harmonic transition-state theory on r²SCAN+rVV10//rev-vdW-DF2 predicts that the reaction CH3OH* → CH2OH* + H* on Ru(0001) precovered with 2.9 CH2CHCH2 per nm² (1.02 nm² cell) (remark: the same calculation in rev-vdW-DF2 missed its lab check on clean surfaces' barriers) has a log10 of the forward rate constant in s⁻¹ (200 °C) of 4.6, a log10 of the forward rate constant in s⁻¹ (300 °C) of 5.7, a log10 of the forward rate constant in s⁻¹ (400 °C) of 6.4 and a log10 of the backward rate constant in s⁻¹ (300 °C, per site at unit coverages) of 2.7.
r²SCAN with HSE06 band edges + a polaron self-interaction correction gives an Ag-on-Pb substitution in macedonite (lead(II) titanate) (remark: a charge may not be stable; this method missed its lab check on levels) a zero phonon line (electron capture at charge 0) of 2.52 eV, a relaxation energy (electron capture at charge 0) of 1.47 eV, a mean phonon energy (electron capture at charge 0) of 44 meV, a lower bound on the Huang Rhys factor (electron capture at charge 0) of 33.2, a classical barrier to nonradiative capture (electron capture at charge 0) of 0.19 eV and an emission width at 300 K (electron capture at charge 0) of 0.72 eV.
r²SCAN ΔSCF on HSE06 geometries gives an added O atom (bonded to 2 Si at 1.60 to 1.64 Å with an angle of 141°; 0.1 Å into the amorphous SiO2 from the interface) at an N dangling bond (backed by two Si) with O in place of the N (charge 0; 0.1 Å into the amorphous SiO2 from the interface) in a stack of nitrided SiO2 on Si0.75Ge0.25(110) biaxially strained to Si (remark: atoms' shifts narrowly missed their lab check; one small model of the interface) a core-level O 1s binding-energy shift (relative to the mean line inside the amorphous SiO2 without the defect) of -1.07 eV.
TASK on r²SCAN geometries predicts that CdTe (F-43m) with Na on 3.12% of the Cd sites (4.5×10²⁰ cm⁻³) (periodic array of neutral dopants, at the undoped r2SCAN+rVV10 lattice, no spin-orbit coupling) (remark: the same calculation in HSE06 missed its lab check) has a computed change in the band gap (undoped host with as many holes in jellium) of 0.016 eV, a rise of the absorption edge (undoped host with as many holes in jellium) of 0.257 eV, an optical effective mass (undoped host with as many holes in jellium) of 0.622 m_e and a unscreened plasma energy (undoped host with as many holes in jellium) of 1.00 eV.
dielectric-dependent range-separated hybrid r²SCAN predicts that the Y_Mo-V_Se defect pair in a free-standing 2H-MoSe2 monolayer (remark: such values missed their lab check) has a transition level above valence band (+1/0) of 0.25 eV, a transition level below conduction band (+1/0) of 2.19 eV, a transition level relative to the vacuum level (+1/0) of -5.74 eV, a transition level above valence band (0/-1) of 1.14 eV, a transition level below conduction band (0/-1) of 1.29 eV and a transition level relative to the vacuum level (0/-1) of -4.84 eV.
HSE06 (relaxed in HSE06) + transition-state theory with r²SCAN prefactors predicts that vacant O site in amorphous InGaZnO4 (3 K/ps quench) (average over sites) (remark: a learned potential made the glass; not checked against measurements) has a log10 of the lowest-barrier hop's rate per second (charge +2, the vacancy moves, at 100 °C) of 2.9 and a log10 of the lowest-barrier hop's rate per second (charge +2, the vacancy moves, at 250 °C) of 5.9.
ωB97X-D3(BJ) predicts that TaH3(CH3O)2 + H2 → TaH4(CH3O) + CH3OH (gas-phase protonolysis) has a Ta-O distance (reacting bond in the first reactant) of 1.86 Å, a Ta-O Mayer bond order (reacting bond in the first reactant) of 1.14, a Hirshfeld charge on the Ta in the first reactant of 0.59 e, a H-H distance (reacting bond in the second reactant) of 0.76 Å and a H-H Mayer bond order (reacting bond in the second reactant) of 1.00.
r²SCAN predicts that a Ga atom (bonded to 4 O; 2.50 Å from the defect) at interstitial H (charge -1; as a hydroxyl; nearest metals Ga at 2.5 Å, Ga at 2.6 Å, In at 2.9 Å, In at 3.1 Å and Ga at 3.3 Å) in indium gallium oxide (amorphous, 1 In per 2 Ga) (remark: such values missed their lab check; a learned potential made the glass; it may ionize in a larger cell; metals trap two of the electrons, and in HSE06 such forms are almost never as stable as charge +1) has a quadrupole coupling C_Q of ⁷¹Ga of 19.6 MHz and a field-gradient asymmetry η of 0.45.
harmonic transition-state theory on RPBE//rev-vdW-DF2 gives the dissociation of adsorbed (CH3)3CNH2 into adsorbed (CH3)3CNH and H on N(CH3)2-precovered Mo(110) (3.6 N(CH3)2 per nm²) (surface cell area 1.12 nm²) (remark: the layer rearranges into a higher form than its reference, and a lower one may exist; may be too fast, as any rise to the separated fragments isn't counted; the reactant is unbound in this method, so this means little) a log10 of the forward rate constant in s⁻¹ (200 °C) of 2.8, a log10 of the forward rate constant in s⁻¹ (300 °C) of 4.6 and a log10 of the forward rate constant in s⁻¹ (400 °C) of 5.9.
HSE06 on r²SCAN geometries predicts that an O atom (bonded to 3 Ga at 1.88 to 1.95 Å) in gallium zinc oxide (amorphous, 5 Ga per 1 Zn) (quenched sample no. 4, free of defects) (remark: such values missed their lab check; a learned potential made the glass) has a quadrupole coupling C_Q of ¹⁷O of 6.39 MHz.
rev-vdW-DF2 gives SiH2CH3* → SiHCH3* + H* on Si-terminated ZrSi2(021) (c < a < b) a Si-H distance in the transition state (breaking bond) of 2.18 Å, a magnitude of the transition state's imaginary frequency (rigid slab) of 626 cm-1, a net Bader charge on the adsorbate in the transition state of -0.44 e and a zero-point correction to the forward barrier of -0.10 eV.
r²SCAN on HSE06 geometries predicts that a Ga-on-Al substitution neighboring a Si-on-Al substitution in theta-aluminum(III) oxide (charge 0, spin 1/2, on the Al site with 4 O at a mean 1.77 Å and the Al site with 4 O at a mean 1.77 Å, about C1 symmetry, nucleus: O with 1 Si at 1.66 Å, 1 Al at 1.80 Å and 1 Ga at 1.95 Å, 1.66 Å from the atom with the most spin) (remark: this charge is never the stable one) has a quadrupole coupling eQVzz/h of ¹⁷O of 4.14 MHz and a net spin on the atom (in its Voronoi cell) of 0.135 electrons.
HSE06-D3(BJ) on r²SCAN+rVV10 geometries gives a bilayer of GaSe-type Ga2SSe (Se-Ga-Ga-S from the bottom) on GaSe midway between AbbA BccB and AbbA CaaC stacking (sites lettered from the bottom, anions in capitals, strained to a common lattice) (remark: not checked against measurements; sensitive to the layer spacing, which this method didn't relax) an energy relative to AbbA BccB stacking of 20.34 meV per unit cell.
binary-encounter-Bethe (BEB) theory on G0W0 levels//ωB97X-D3(BJ) predicts that gaseous PbBr (name: lead monobromide) (remark: this method missed its lab check; too low, as an outer core shell is left out) has a peak total electron-impact ionization cross section of 9.91 Å².
HSE06 on r²SCAN geometries predicts that an O atom (bonded to 3 In; 2.62 Å from the defect) at an O vacancy (charge +2; the missing O was bonded to 4 In; nearest metals In at 2.1 Å, In at 2.4 Å, In at 2.6 Å, In at 3.1 Å and In at 3.1 Å) in indium zinc oxide (amorphous, 5 In per 1 Zn) (remark: such values missed their lab check; a learned potential made the glass) has a quadrupole coupling C_Q of ¹⁷O of 5.51 MHz.
rev-vdW-DF2 predicts that Co on Mo's site beside a vacancy of Te in free-standing monolayer 2H-MoTe2 (remark: not checked against measurements) has a binding energy (positive if they attract) (between neutral defects) of 1.22 eV.
CCSD(T)//ωB97X-D3(BJ) predicts that gaseous AgCl(PMe3) (name: chloro(trimethylphosphine)silver) (remark: not checked against measurements) has a vertical ionization energy of 9.05 eV and an adiabatic ionization energy of 8.84 eV.
ωB97M-V//r²SCAN+rVV10 predicts that the reaction O-Ta(NMe2)4* + H2O → O-Ta(NMe2)3(OH)* + HNMe2 (co-reactant's ligand exchange; following O-H* + Ta(NMe2)5 → O-Ta(NMe2)4* + HNMe2; the grafted Ta is bonded to one O and one OH of the surface) on amorphous Ta2O5 surface bearing 4.7 OH groups per nm² (1.27 nm² surface cell) (remark: not checked against measurements; one patch of a glass that a learned potential made) has an adsorption energy before reaction (negative if bound) of -0.12 eV, a reaction energy (from the separated reactants to the separated products) of 0.11 eV, a reaction energy (from the separated reactants to the separated products, at the best site found) of -0.72 eV, a reaction energy (from the separated reactants to the adsorbed products, before desorption) of -0.92 eV and a desorption energy of the gaseous product of 1.03 eV.
r²SCAN gives Cu diffusion by exchange with a vacancy in hexagonal NbSi2 (niobium disilicide) (space group P6222) (occupying the Nb lattice site, associated with a missing Nb atom) a Bader charge of Cu (in the lowest state) of 0.05 e, a magnetic moment of Cu (in the lowest state) of 0 μB, a relaxation volume (in the lowest state) of -6.5 Å³, a shortest Cu-Si distance (in the lowest state) of 2.51 Å and a shortest Cu-Nb distance (in the lowest state) of 3.03 Å.
HISS + transition-state theory with a kT/h prefactor predicts that an O dangling bond (backed by one Si) near the interface of SiO2 on Si(110) (5.7 Å into the amorphous SiO2 from interface 1, total charge 0, reaction: O-H + H′2 → O-H′ + HH′) (remark: one path at one site in one model; the same calculation in HSE06 missed its lab check) has a log10 of the zero-point-corrected forward rate per second (at 125 °C) of -24.5, a log10 of the zero-point-corrected forward rate per second (at 400 °C) of -9.0, a log10 of the zero-point-corrected reverse rate per second (at 125 °C) of -24.5 and a log10 of the zero-point-corrected reverse rate per second (at 400 °C) of -9.0.
r²SCAN+rVV10 on rev-vdW-DF2 geometries predicts that an ordered monolayer of the phosphonic acid C18H39O3P (R-PO(OH)2 → RPO3H* + H*, R = octadecyl, H* on a surface anion) on bare tetragonal SrTiO3(001), SrO-ended (remark: not checked against measurements; a small difference, which magnifies errors; at one density or more, protons moved, so the layer isn't quite the equation's product; at one density or more, includes a rearrangement of the surface) has a reaction energy per added molecule (on going from 2.20 to 3.30 per nm², negative if favourable) of -4.5 eV and a reaction energy per added molecule (on going from 3.30 to 4.95 per nm², negative if favourable) of -3.7 eV.
rev-vdW-DF2 gives an ordered monolayer of the carboxylic acid C9H18O2 (R-COOH → RCOO* + H*, R = octyl, H* on a surface anion) on unpassivated (0001) face of hexagonal La2O3 (3.74 molecules/nm², 2 per cell) (remark: not checked against measurements; includes a rearrangement of the surface) a reaction energy per molecule (from the uncoated surface and the gas, negative if favourable) of -2.49 eV and a reaction energy per area (from the uncoated surface and the gas, negative if favourable) of -9.3 eV/nm².
r²SCAN predicts that a N-on-Se substitution in cubic MgZn7Se8 (space group F-43m) (ordered alloy, 16e Wyckoff site, mixed Zn3Mg1 coordination shell, average bond length 2.47 Å) has a unpaired electrons (charge 0) of 1 and a unpaired electrons (charge -1) of 0.0.
LAK ΔSCF on r²SCAN geometries gives a Ga atom (with a share of the trapped electrons; neighbours O at 1.94, 2.04 and 2.04 Å; H at 1.73 Å; nearest metal In at 2.66 Å; 1.53 Å from the defect) at an O vacancy holding one H (charge -1; as H on metal; the missing O was bonded to 1 In, 1 Ga and 1 Zn; nearest metals Ga at 1.5 Å, In at 1.9 Å, Zn at 2.4 Å, Ga at 3.4 Å and Ga at 3.6 Å) in amorphous indium gallium zinc oxide with an atomic ratio of In:Ga:Zn = 2:1:1 (remark: not checked against measurements; a learned potential made the glass; it may ionize in a larger cell; metals trap two of the electrons, and in HSE06 such forms are almost never as stable as charge +1; without the cell's charged background, about 0.2 eV higher per unit of positive charge) a core-level Ga 2p binding-energy shift (relative to its element's mean in the defect-free film) of -0.47 eV.
LC-ωPBE-D3(BJ)/SMD//B3LYP-D4 gives the H3PO4-mediated Ti–N bond cleavage in water of Ti(NH2)3–NHTi(NH2)3, a cluster representing a nitrogen-rich titanium nitride (extra explicit H2O: 3, etchant: 1 mol/L, path: alternative to lowest found, mechanism: metal binds incoming group first) (remark: this method missed its lab check; the metal has fewer neighbors than in many solids, so may react far more easily than its film; the metal may hold too few waters; ωB97M-V's barriers on metals are below measured ones; forms with a further bridge, which can be much lower, were left out) a Gibbs energy barrier at 25 °C (largest rise from the reactants or any minimum reached first) of 63.1 kJ/mol.
PW6B95-D3(BJ)//ωB97X-D3(BJ) predicts that the gas-phase ligand-exchange reaction TiHI3 + BH3 → TiH2I2 + BH2I (remark: not checked against measurements) has a reaction enthalpy at 298 K of 119.1 kJ/mol.
r²SCAN predicts that BP (F-43m) with Be on 6.25% of the B sites (2.7×10²¹ cm⁻³) (periodic array of neutral dopants, at the undoped r2SCAN lattice) (remark: not checked against measurements) has a change from spin-orbit coupling in the Fermi level's depth in the band (undoped host with as many holes in rigid bands) of 0.014 eV.
RPBE//r²SCAN+rVV10 gives the etch step (*Ge)2GeH2 → the surface without it + GeH2(g) (GeH2 leaving; once the site has reacted with 1 H2) on Ge(100)-(2×1):H with one H per dimer atom (1.28 nm² surface cell) (remark: r2SCAN+rVV10 missed its lab check on desorption) a reaction energy (to the separated products) of 2.68 eV.
ωB97M-V/SMD//B3LYP-D4 gives Si–O bond cleavage at SiF2-O in the SiF2O(SiH2O) ring (a cluster model of strained SiO2) by H3PO4 in aqueous solution (3 additional explicit H₂O, etchant at 1 mol L⁻¹, associative reaction path) (remark: this method missed its lab check; the change with temperature is unreliable) a Gibbs energy barrier at 80 °C (largest rise from the reactants or any minimum reached first) of 44.3 kJ/mol, a log10 of the Eyring rate per bond in s⁻¹ (80 °C, 1 mol/L of etchant) of 6.3, a Gibbs energy barrier at 160 °C (largest rise from the reactants or any minimum reached first) of 59.7 kJ/mol and a log10 of the Eyring rate per bond in s⁻¹ (160 °C, 1 mol/L of etchant) of 5.8.
LAK on r²SCAN geometries gives an H atom (neighbours In at 1.86 Å (which has 5 O), In at 1.89 Å (5 O); nearest O at 2.33 and 2.45 Å) at an O vacancy with one H 4.1 Å away (charge -1; as H on metal; the missing O was bonded to 3 In and 1 Ga; the metals nearest to the vacant site are In at 1.6 Å, In at 1.7 Å, In at 2.5 Å, In at 3.3 Å and In at 3.4 Å) in amorphous indium gallium zinc oxide with an atomic ratio of In:Ga:Zn = 4:1:1 (remark: such values missed their lab check, which had only other elements; a learned potential made the glass; it may ionize in a larger cell; metals trap two of the electrons, and in HSE06 such forms are almost never as stable as charge +1) a quadrupole coupling C_Q of ²H of 0.053 MHz and a field-gradient asymmetry η of 0.57.
r²SCAN predicts that a F-on-O substitution neighboring a vacancy on the Si sublattice in zircon-type hafnium(IV) silicate (charge -3, atom: O with 2 Hf at 1.92 to 1.97 Å, 1.8 Å from the defect) has a Bader charge of O (ground state) of -1.16 e and a change in the Bader charge of O (from the perfect crystal) of 0.32 e.
r²SCAN ΔSCF on HSE06 geometries gives a Si atom (bonded to 3 Ge at 2.36 to 2.38 Å and 1 Si at 2.38 Å; 5.5 Å from the defect's centre; 6.0 Å into the Si0.5Ge0.5 from the Si0.5Ge0.5/SiO2 interface at the channel's upper face) at interstitial H (charge +1; 8.1 Å into the Si0.5Ge0.5 from the Si0.5Ge0.5/SiO2 interface at the channel's lower face) in a stack of Si0.5Ge0.5(001) channel strained to Si with HfO2/SiO2 as gate dielectric (remark: atoms' shifts narrowly missed their lab check; one small model of the interface; the alloy is an ordered stand-in; includes a wider rearrangement of the stack; atoms move off their sites; the frozen core made Si's shifts 12% too large in test molecules) a core-level Si 2p binding-energy shift (relative to the mean line inside the Si0.5Ge0.5 without the defect) of 0.20 eV.